Mg$_3$ZnS$_4$ (magnesium zinc sulfide) (P$\bar{4}$3m)
functional: DFT-r2SCAN
theoretical band-gap energy: 3.58 eV

Ru-Pt-Al compound Ru$_2$PtAl$_4$ (I4/mmm)
functional: DFT-r2SCAN
ΔH$_f$: -0.89 eV per atom